Crystal & Case & Theory & Remark & Result \\
\hline
amorphous Al70Si30 oxide & - & a learned potential & - & density 2.702 g/cm³; number density 80.268 atoms/nm³; mean coordination of the cations 4.287 \\
a-IGTO (Sn:In:Ga = 42:31:27) & - & r2SCAN+rVV10 & a learned potential made the glass; this method failed its lab check; its conductivities tend to be low & Allen-Feldman thermal conductivity at 300 K 0.815 W/(m K); thermal diffusivity at 300 K 0.326 mm²/s \\
amorphous Zr68Nb22B10 & - & DFT (r2SCAN) & a learned potential made the glass; not converged & thermopower at 300 K 2.4 μV/K \\
amorphous molybdenum-boron alloy (72 at.% Mo and 28 at.% B) & - & DFT (r2SCAN) & a learned potential made the glass; not converged & thermopower at 300 K 0.2 μV/K \\
a-TiO$_2$ & substitutional bismuth on the titanium site (BiTi), ⟨…⟩ over sites & hybrid DFT (HSE06) & this method failed its lab check; a learned potential made the glass & effective correlation energy U (charge 0) -0.72 eV \\
a-Sn$_{18.9}$Zn$_8$Zr$_{4.9}$W$_{3.1}$O$_{65}$ & - & r2SCAN+rVV10 & a learned potential made the glass; this method failed its lab check; its conductivities tend to be low & Allen-Feldman thermal conductivity at 300 K 0.766 W/(m K); thermal diffusivity at 300 K 0.313 mm²/s \\
a-Zn$_{31.5}$Ga$_{7.2}$Sn$_{6.3}$O$_{55}$ & - & r2SCAN+rVV10 & a learned potential made the glass & density 5.776 g/cm³; Young's modulus 106.046 GPa; mean coordination of the cations 4.527; mean bond length 1.990 Å; formation energy -1.683 eV/atom \\
a-Ti$_{16.7}$Ta$_{14.2}$O$_{69}$ & - & r2SCAN with HSE06's shift & a learned potential made the glass & theoretical Tauc gap 4.193 eV; refractive index at 633 nm 2.250 \\
a-Zr$_{23.9}$Al$_{11.3}$O$_{64.8}$ & - & r2SCAN+rVV10 & a learned potential made the glass; this method failed its lab check; its conductivities tend to be low & Allen-Feldman thermal conductivity (100 K) 0.474 W/(m K); Allen-Feldman thermal conductivity (150 K) 0.695 W/(m K); Allen-Feldman thermal conductivity (200 K) 0.858 W/(m K); Allen-Feldman thermal conductivity (250 K) 0.976 W/(m K); Allen-Feldman thermal conductivity (400 K) 1.17 W/(m K); Allen-Feldman thermal conductivity (500 K) 1.23 W/(m K) \\
a-In$_{23}$Hf$_{11.2}$Sn$_3$O$_{62.8}$ & - & r2SCAN+rVV10 & a learned potential made the glass & mean Born charge (Hf) 4.89 e; mean Born charge (In) 3.33 e; mean Born charge (O) -2.29 e; mean Born charge (Sn) 4.06 e \\
amorphous LaAlO3 & C on O's site & hybrid DFT (HSE06) & this method failed its lab check; a learned potential made the glass & standard deviation over sites of the transition level above valence band (+1/-2) 0.26 eV \\
a-ITZO (In:Sn:Zn = 37:34:29) & - & r2SCAN+rVV10 & a learned potential made the glass & harmonic heat capacity (500 K) 0.452 J/(g K); harmonic heat capacity (600 K) 0.465 J/(g K) \\
amorphous germanium-antimony-selenium (38 at.% Ge, 19 at.% Sb and 43 at.% Se) & - & r2SCAN+rVV10 & a learned potential made the glass; this method failed its lab check; its conductivities tend to be low & Allen-Feldman thermal conductivity (100 K) 0.157 W/(m K); Allen-Feldman thermal conductivity (150 K) 0.167 W/(m K); Allen-Feldman thermal conductivity (200 K) 0.171 W/(m K); Allen-Feldman thermal conductivity (250 K) 0.172 W/(m K); Allen-Feldman thermal conductivity (400 K) 0.175 W/(m K); Allen-Feldman thermal conductivity (500 K) 0.175 W/(m K) \\
a-HfO$_2$ & substitutional germanium on the hafnium site (GeHf), mean across sites, Fermi energy at the valence band edge, with elemental germanium and hcp hafnium as reference phases & DFT (r2SCAN) & the same calculation in HSE06 failed its lab check; a learned potential made the glass & formation energy (charge +1) 6.47 eV; formation energy (charge 0) 6.70 eV; formation energy (charge -1) 9.78 eV; formation energy (charge -2) 11.89 eV \\
amorphous Ge22Te78 oxide & - & r2SCAN+rVV10 & a learned potential made the glass & density 5.32 g/cm³ \\
amorphous germanium-arsenic-selenium (35 at.% Ge, 17 at.% As and 48 at.% Se) & - & r2SCAN+rVV10 & a learned potential made the glass; this method failed its lab check; its conductivities tend to be low & Allen-Feldman thermal conductivity at 300 K 0.181 W/(m K); thermal diffusivity at 300 K 0.128 mm²/s \\